Crystal; Space group; Case; Theory; Remark; E_surf [J/m2]; observed
(110) orthorhombic SrScCuSeTe2 surface; Cmcm, #63; 7.9 Å thick layer; PBEsol; -; 0.54; -
BaAg2In2; P4/nmm; (100) surface, 9.5 Å film; r²SCAN+SOC; doubtful: it includes the strain energy of another functional's geometry; 0.69; -
(001) orthorhombic Ti2BN surface; Cmcm, #63; 4.5 Å thick layer; PET-MAD-S 1.6 (machine-learned potential); -; 3.25; -
(010) monoclinic Sc3AsTe3 surface; P21/m, #11; 9.9 Å thick layer; r²SCAN+SOC; doubtful: it includes the strain energy of another functional's geometry; 0.72; -
HgTl4S2; P-1; (100) surface, 7.8 Å film; r²SCAN+SOC; doubtful: it includes the strain energy of another functional's geometry; 0.20; -
(100) orthorhombic CsTlCu2Cl4 surface; I222, #23; 18.4 Å thick layer; r²SCAN+D3(BJ)-ATM; doubtful: it includes the strain energy of another functional's geometry; 0.18; -
(11-20) rhombohedral CdGaSbSe surface; R3m, #160; 19.4 Å thick layer; HSE06; -; 0.39; -
(001) monoclinic Ti2Nb3N5 surface; C2/m, #12; 9.7 Å thick layer; r²SCAN; -; 1.96; -
(11-20) hexagonal YbCuSb surface; P63mc, #186; 4.5 Å thick layer; PBEsol; -; 0.94; -
(100) tetragonal Fe4Ni5 surface; I4/mmm, #139; 3.8 Å thick layer; HISS; doubtful: it includes the strain energy of another functional's geometry; 1.83; -
(101) tetragonal Y5RuIr4 surface; P4/mmm, #123; 13.3 Å thick layer; HSE06; doubtful: it includes the strain energy of another functional's geometry; 2.02; -
(001) monoclinic LiAlSi2O6 surface; C2/c, #15; 4.9 Å thick layer; rigid-ion Morse (force field); -; 2.01; -
(101) tetragonal CrFe5Al4 surface; P4/mmm, #123; 11.0 Å thick layer; PET-OMat-S (machine-learned potential); -; 2.40; -
(110) cubic RhCoZnSn surface; F-43m, #216; 6.4 Å thick layer; r²SCAN; doubtful: it includes the strain energy of another functional's geometry; 1.25; -
(110) tetragonal Ti5In4 surface; I4/mmm, #139; 21.4 Å thick layer; mBEEF; doubtful: it includes the strain energy of another functional's geometry; 1.59; -
(100) tetragonal HfGeO4 surface; P4/nbm, #125; 5.1 Å thick layer; r²SCAN; -; 0.94; -
(11-20) trigonal GaPbIO6 surface; P312, #149; 7.8 Å thick layer; HSE06; -; 0.99; -
D019 Ti3Sn; P63/mmc; (0001) surface, 4.7 Å film; PBEsol; -; 1.70; -
(11-20) rhombohedral Ir3Pt surface; R-3m, #166; 8.2 Å thick layer; r²SCAN+rVV10; doubtful: it includes the strain energy of another functional's geometry; 3.26; -
(110) tetragonal HfNbIn surface; I4mm, #107; 12.5 Å thick layer; HSE06; doubtful: it includes the strain energy of another functional's geometry; 1.88; -
(11-20) hexagonal ScSb surface; P63/mmc, #194; 6.1 Å thick layer; r²SCAN; -; 1.16; -
LaZnAl; Imm2; (100) surface, 6.9 Å film; HSEsol+SOC; doubtful: it includes the strain energy of another functional's geometry; 1.27; -
(100) monoclinic MoRu6 surface; C2/m, #12; 8.4 Å thick layer; optB86b-vdW; doubtful: it includes the strain energy of another functional's geometry; 3.39; -
(111) cubic Pd surface; Fm-3m, #225; 13.4 Å thick layer; r²SCAN; -; 1.54; Pd (fcc, Fm-3m): mean surface energy = 2.1 J/m²
(100) orthorhombic BaPd2Al surface; Pmmn, #59; 4.3 Å thick layer; PBEsol; -; 0.98; -
(11-20) hexagonal Sc4GaAlN2 surface; P-6m2, #187; 6.4 Å thick layer; PET-OMAD-S (machine-learned potential); -; 1.49; -
(110) tetragonal ZnSnBi2 surface; I-42d, #122; 6.9 Å thick layer; SG4; doubtful: it includes the strain energy of another functional's geometry; 0.38; -
(10-10) trigonal PtB surface; P-3m1, #164; 8.0 Å thick layer; MS-B86bl; doubtful: it includes the strain energy of another functional's geometry; 1.66; -
Li3UO4; I4/mmm; (100) surface, 4.4 Å film; r²SCAN; doubtful: it includes the strain energy of another functional's geometry; 0.69; -
(010) orthorhombic RbNa2Bi surface; Pmmn, #59; 10.8 Å thick layer; HSE06; -; 0.26; -
(11-20) hexagonal PtNi2Cu3 surface; P-6m2, #187; 3.9 Å thick layer; PBEsol; -; 2.18; -
TiNb2Ru6Al3; Immm; (001) surface, 12.9 Å film; HSE06; doubtful: it includes the strain energy of another functional's geometry; 2.85; -